KTl<sub>2</sub>GaCl<sub>6</sub> in #164 | r2SCAN+rVV10 | nearest neighbours (Ga–Cl) 2.38 Å | nearest neighbours (K–Cl) 3.08 Å | nearest neighbours (Tl–Cl) 3.12 Å
Ba3AlBi3 in Cmce | r2SCAN+rVV10 | nearest neighbours (Al–Bi) 2.80 Å | nearest neighbours (Ba–Al) 3.45 Å | nearest neighbours (Ba–Bi) 3.55 Å
V5Mo in Cmmm | r2SCAN meta-GGA | nearest neighbours (V–V) 2.56 Å | nearest neighbours (V–Mo) 2.61 Å
KNbO(P<sub>2</sub>O<sub>7</sub>) in #14 | r2SCAN meta-GGA | nearest neighbours (P–O) 1.48 Å | nearest neighbours (Nb–O) 1.72 Å | nearest neighbours (K–O) 2.61 Å
Zr<sub>8</sub>Pd<sub>3</sub>Cu in #123 | r2SCAN meta-GGA | nearest neighbours (Zr–Cu) 2.87 Å | nearest neighbours (Zr–Pd) 2.90 Å
La<sub>4</sub>Bi<sub>2</sub>SbAs in #10 | r2SCAN+rVV10 | nearest neighbours (La–As) 3.16 Å | nearest neighbours (La–Sb) 3.23 Å | nearest neighbours (La–Bi) 3.26 Å
CaZn<sub>4</sub> in #63 | r2SCAN meta-GGA | nearest neighbours (Zn–Zn) 2.46 Å | nearest neighbours (Ca–Zn) 3.14 Å
CsKTl<sub>2</sub>Te<sub>2</sub> in #164 | r2SCAN+rVV10 | nearest neighbours (Tl–Te) 3.28 Å | nearest neighbours (K–Tl) 3.70 Å | nearest neighbours (Cs–K) 3.95 Å
Hf<sub>3</sub>Pd<sub>4</sub>In in #123 | r2SCAN meta-GGA | nearest neighbours (Hf–Pd) 2.81 Å | nearest neighbours (Pd–In) 2.91 Å
Ce3Au6Sn5 in Pmmn | r2SCAN meta-GGA | nearest neighbours (Au–Sn) 2.67 Å | nearest neighbours (Au–Au) 2.89 Å | nearest neighbours (Ce–Au) 3.21 Å
Pb(SeH)Br in #12 | r2SCAN+rVV10 | nearest neighbours (H–Se) 1.47 Å | nearest neighbours (Pb–Se) 2.91 Å | nearest neighbours (Pb–Br) 2.94 Å
La<sub>3</sub>Pd<sub>12</sub>Al in #123 | r2SCAN meta-GGA | nearest neighbours (Pd–Al) 2.69 Å | nearest neighbours (Pd–Pd) 2.69 Å | nearest neighbours (La–Pd) 2.95 Å
Ba<sub>2</sub>AgIn<sub>4</sub>Sn<sub>3</sub> in #115 | r2SCAN meta-GGA | nearest neighbours (In–Sn) 2.87 Å | nearest neighbours (Ag–In) 2.91 Å | nearest neighbours (Ba–Ag) 3.77 Å
ZrNi9Zn2 in R-3m | r2SCAN meta-GGA | nearest neighbours (Ni–Ni) 2.31 Å | nearest neighbours (Ni–Zn) 2.70 Å | nearest neighbours (Zr–Ni) 2.71 Å
Mo3RuB3 in Cmcm | r2SCAN meta-GGA | nearest neighbours (B–B) 1.83 Å | nearest neighbours (Ru–B) 2.18 Å | nearest neighbours (Mo–B) 2.29 Å
MgRuTaO<sub>6</sub> in #102 | r2SCAN meta-GGA | nearest neighbours (Ru–O) 1.93 Å | nearest neighbours (Ta–O) 1.96 Å | nearest neighbours (Mg–O) 2.06 Å